| Crystal | Symmetry | System | Functional | Remark | Substitution energy [eV] |
|---|---|---|---|---|---|
| Mg₂GaAl₃O₈ | R3̄m, No. 166 | Co at the Al position (Co_{Al}), sublattice concentration 1/6 | r²SCAN+rVV10 | - | 4.96 |
| Nb₃CN₂ | P6̄m2, No. 187 | Hf at the Nb position (Hf_{Nb}) (next to 3 C and 3 N), sublattice concentration 1/12 | PW91 | doubtful: it includes the strain energy of another functional's geometry | 0.12 |
| Al₃BAs₄ | P3m1, No. 156 | O at the As position (O_{As}) (site 4 of 4), sublattice concentration 1/16 | PBE+D3(BJ) | doubtful: it includes the strain energy of another functional's geometry | -2.06 |
| LiGaS₂ | P3̄m1, No. 164 | Br at the S position (Br_{S}), sublattice concentration 1/18 | PBE+D3(BJ) | doubtful: it includes the strain energy of another functional's geometry | 0.37 |